Computed values

Y<sub>4</sub>ZnGa<sub>3</sub> in P4/mmm, no. 123 | PET-OMat-S (machine-learned potential) | bulk modulus B 63 GPa
Ca<sub>3</sub>As<sub>2</sub>P in P-62m, no. 189 | DFT-PBEsol | bulk modulus B 53 GPa
TlInRuH<sub>6</sub> in P312, no. 149 | MACE-MPA-0 (machine-learned potential) | bulk modulus B 47 GPa
AlGeSb in P-3m1, no. 164 | hybrid DFT (HSE06) | bulk modulus B 56 GPa
AgCu2Pt in P-6m2 | EAM (force field) | bulk modulus B 107 GPa
GeSSe in P3m1, no. 156 | rVV10 | bulk modulus B 39 GPa
HgZnSeTe in Cc, no. 9 | Stillinger-Weber (force field) | bulk modulus B 56 GPa
Cs<sub>2</sub>ZnSiTe<sub>4</sub> in I-42m, no. 121 | DFT-PBEsol | bulk modulus B 19 GPa